| Compound | Symmetry | Case | Method | Calculated largest energy gap near the Fermi level [eV] | Calculated energy of the lowest unoccupied state relative to the highest occupied state [eV] |
|---|---|---|---|---|---|
| Pb4S3Se | Pmmm | As replacing Se (As_Se), substitution level 1/4 | HSE06 | 0.530 | 0.000 |
| Al4AsP3 | I-42m | - | DSH | 2.229 | 2.229 |